{"compound": "BiSbSeTe2", "space_group": "R3m, rhombohedral", "method": "HSE06@PBE", "remark": "doubtful: the gap is so narrow that the bands may be crossed or inverted", "calculated band gap [eV]": 0.03}
{"compound": "Sr2Pt3O8", "space_group": "R-3m, rhombohedral", "method": "SevenNet-0 (machine-learned potential)", "formation energy [eV/atom]": -1.33}